At the PBEsol level, Y2Co3RuP4 (C222) shows an YCo2P2–YRu2P2 mixing energy (I4/mmm endmembers as reference) of 22.59 meV atom⁻¹, a ν (Hill average) of 0.240, a longitudinal wave velocity of the polycrystalline aggregate of 6.708 km s⁻¹, an isotropic aggregate VS of 3.925 km s⁻¹ and a Debye temperature ΘD from the average sound velocity of 540.2 K.